Calculated properties

When Be on Si's site in 4H-SiC [P63mc] (4H polytype, hexagonal (h) Si site, charge -2, no free-carrier scattering, 1e20 defects/cm³, averaged over directions) is calculated with r2SCAN + T-matrix and Boltzmann transport (remark: this method missed its lab check on dopants that give free carriers; the defect's scattering is probably a little low; the change in the bonds probably reaches beyond the atoms calculated), the lattice thermal conductivity at 200 K is 666 W/(m K), the lattice thermal conductivity at 400 K is 225 W/(m K) and the lattice thermal conductivity at 600 K is 137 W/(m K).